Computed values

Q: What does HSE06 hybrid DFT give for a near-interface V_Si at the polar faces of 4H-SiC under nitrided SiO₂ (3.2 Å into the 4H-SiC from interface 1, the Si face, (0001), of 4H-SiC against nitrided SiO2, at a site bonded to 4 C) (remark: one site in one model)?
A: The net spin magnetic moment in charge state -4 is 0.00 Bohr magnetons and the shortest C–C internuclear distance across the vacancy with defect charge q = -4 is 3.38 Å.